{"compound": "Bi3Hf4Te", "space_group": "Pmmn, No. 59", "system": "(001) facet", "method": "r2SCAN meta-GGA", "r²SCAN adsorption energy E_ads of molecularly adsorbed H2O [eV]": -0.13}
{"compound": "Mn5Ga6", "space_group": "C2/m", "system": "(100) surface", "method": "r2SCAN meta-GGA", "r²SCAN adsorption energy E_ads of molecularly adsorbed H2O [eV]": -0.42}
{"compound": "Mo6RbSe7", "space_group": "R-3, No. 148", "system": "(10-11) facet", "method": "r2SCAN meta-GGA", "r²SCAN adsorption energy E_ads of molecularly adsorbed H2O [eV]": -0.81}
{"compound": "Nb2S", "space_group": "C2/m, No. 12", "system": "(001) facet", "method": "r2SCAN meta-GGA", "r²SCAN adsorption energy E_ads of molecularly adsorbed H2O [eV]": -0.70}
{"compound": "η-phase (Nb3Ni2Si)", "system": "(110) facet", "method": "r2SCAN meta-GGA", "r²SCAN adsorption energy E_ads of molecularly adsorbed H2O [eV]": -1.07}
{"compound": "L12 InPt3", "system": "(111) facet", "method": "r2SCAN meta-GGA", "r²SCAN adsorption energy E_ads of molecularly adsorbed H2O [eV]": -0.35}
{"compound": "CoMn6Ru", "space_group": "Cmmm, No. 65", "system": "(221) facet", "method": "r2SCAN meta-GGA", "r²SCAN adsorption energy E_ads of molecularly adsorbed H2O [eV]": -0.53}
{"compound": "Ga5Mn2Sc", "space_group": "I4/mmm, No. 139", "system": "(114) facet", "method": "r2SCAN meta-GGA", "r²SCAN adsorption energy E_ads of molecularly adsorbed H2O [eV]": -0.86}
{"compound": "B2 zirconium cobalt", "space_group": "Pm-3m, No. 221", "system": "(110) facet", "method": "r2SCAN meta-GGA", "r²SCAN adsorption energy E_ads of molecularly adsorbed H2O [eV]": -0.90}
{"compound": "Cu2NiO3", "space_group": "Pmmn, No. 59", "system": "(001) facet", "method": "r2SCAN meta-GGA", "r²SCAN adsorption energy E_ads of molecularly adsorbed H2O [eV]": -0.75}
{"compound": "TcV8", "space_group": "R-3, No. 148", "system": "(2-1-13) facet", "method": "r2SCAN meta-GGA", "r²SCAN adsorption energy E_ads of molecularly adsorbed H2O [eV]": -0.69}
{"compound": "Pb3Rh5", "space_group": "Pbam, No. 55", "system": "(201) facet", "method": "r2SCAN meta-GGA", "r²SCAN adsorption energy E_ads of molecularly adsorbed H2O [eV]": -0.49}
{"compound": "GeOsZr", "space_group": "P-62m, No. 189", "system": "(11-21) facet", "method": "r2SCAN meta-GGA", "r²SCAN adsorption energy E_ads of molecularly adsorbed H2O [eV]": -1.01}
{"compound": "InPb4Te5", "space_group": "I4/mmm, No. 139", "system": "(110) facet", "method": "r2SCAN meta-GGA", "r²SCAN adsorption energy E_ads of molecularly adsorbed H2O [eV]": -0.36}
{"compound": "CrB-type CoY", "system": "(010) facet", "method": "r2SCAN meta-GGA", "r²SCAN adsorption energy E_ads of molecularly adsorbed H2O [eV]": -0.82}
{"compound": "Fe2GaNi5", "space_group": "P4/mmm, No. 123", "system": "(001) facet", "method": "r2SCAN meta-GGA", "r²SCAN adsorption energy E_ads of molecularly adsorbed H2O [eV]": -0.43}
{"compound": "HfIn", "space_group": "P4/mmm, No. 123", "system": "(101) facet", "method": "r2SCAN meta-GGA", "r²SCAN adsorption energy E_ads of molecularly adsorbed H2O [eV]": -0.82}
{"compound": "MgZr3", "space_group": "Pm-3m, No. 221", "system": "(100) facet", "method": "r2SCAN meta-GGA", "r²SCAN adsorption energy E_ads of molecularly adsorbed H2O [eV]": -0.85}
{"compound": "B4LaRu4", "space_group": "P42/n, No. 86", "system": "(110) facet", "method": "r2SCAN meta-GGA", "r²SCAN adsorption energy E_ads of molecularly adsorbed H2O [eV]": -1.16}
{"compound": "Ta8Sn", "space_group": "R-3", "system": "(10-10) surface", "method": "r2SCAN meta-GGA", "r²SCAN adsorption energy E_ads of molecularly adsorbed H2O [eV]": -0.95}
{"compound": "NbPtSi", "space_group": "Pnma, No. 62", "system": "(210) facet", "method": "r2SCAN meta-GGA", "r²SCAN adsorption energy E_ads of molecularly adsorbed H2O [eV]": -1.08}
{"compound": "MnCoSi2", "space_group": "P21", "system": "(100) surface", "method": "r2SCAN meta-GGA", "r²SCAN adsorption energy E_ads of molecularly adsorbed H2O [eV]": -0.69}
{"compound": "As2MnRu", "space_group": "P21/m, No. 11", "system": "(10-1) facet", "method": "r2SCAN meta-GGA", "r²SCAN adsorption energy E_ads of molecularly adsorbed H2O [eV]": -0.73}
{"compound": "VNiSi", "space_group": "Pnma", "system": "(210) surface", "method": "r2SCAN meta-GGA", "r²SCAN adsorption energy E_ads of molecularly adsorbed H2O [eV]": -0.87}
{"compound": "N4TiZr3", "space_group": "R-3m, No. 166", "system": "(01-18) facet", "method": "r2SCAN meta-GGA", "r²SCAN adsorption energy E_ads of molecularly adsorbed H2O [eV]": -0.71}
{"compound": "Mo3Ta2", "space_group": "I4/mmm, No. 139", "system": "(110) facet", "method": "r2SCAN meta-GGA", "r²SCAN adsorption energy E_ads of molecularly adsorbed H2O [eV]": -0.76}
{"compound": "SbSnTi4", "space_group": "I4mm, No. 107", "system": "(001) facet", "method": "r2SCAN meta-GGA", "r²SCAN adsorption energy E_ads of molecularly adsorbed H2O [eV]": -0.80}
{"compound": "Fe5Ni3", "space_group": "P4/mmm", "system": "(112) surface", "method": "r2SCAN meta-GGA", "r²SCAN adsorption energy E_ads of molecularly adsorbed H2O [eV]": -0.60}
{"compound": "CHf3Zn3", "space_group": "Fd-3m, No. 227", "system": "(111) facet", "method": "r2SCAN meta-GGA", "r²SCAN adsorption energy E_ads of molecularly adsorbed H2O [eV]": -1.10}
{"compound": "CuHf5Pb3", "space_group": "P63/mcm, No. 193", "system": "(10-10) facet", "method": "r2SCAN meta-GGA", "r²SCAN adsorption energy E_ads of molecularly adsorbed H2O [eV]": -0.89}
{"compound": "BiOSc2", "space_group": "P4/nmm, No. 129", "system": "(001) facet", "method": "r2SCAN meta-GGA", "r²SCAN adsorption energy E_ads of molecularly adsorbed H2O [eV]": -0.77}
{"compound": "C6Ti5Zr", "space_group": "C2/m, No. 12", "system": "(131) facet", "method": "r2SCAN meta-GGA", "r²SCAN adsorption energy E_ads of molecularly adsorbed H2O [eV]": -0.74}